DFT results

Crystal & Space group & System & Theory & Remark & Magnetic moment [μB/atom] & experimental value \\
\hline
CoAg & R$\bar{3}$m, no. 166 & +1.6% biaxial strain in (0001), no Poisson relaxation & HSE06 & doubtful: the cells may be in different spin or electronic states, so their differences needn't come from the stated change & 1.0 & - \\
MgCdCo2Te4 & I-4m2 & - & HSE06 & - & 0.2 & - \\
MnAs$_2$O$_6$ & P$\bar{3}$1m, no. 162 & moments aligned in the same direction & AM05+U & - & 0.6 & - \\
Co5Pd4 & I4/mmm & - & WC & - & 1.2 & - \\
Co$_3$Cu$_5$ & Pmm2, no. 25 & - & PBEsol & - & 0.6 & - \\
Ba$_3$SrFe$_2$Se$_9$ & P3m1, no. 156 & under 6 GPa & SOGGA & not the ground state & 0.0 & - \\
monostrontium ruthenate & Imma, no. 74 & - & r2SCAN & - & 0.4 & SrRuO3 (perovskite): saturation moment per atom 0.32 μB (approximate, ground state) \\
RuRh$_3$Co$_2$ & P3m1, no. 156 & - & rSCAN & - & 0.8 & - \\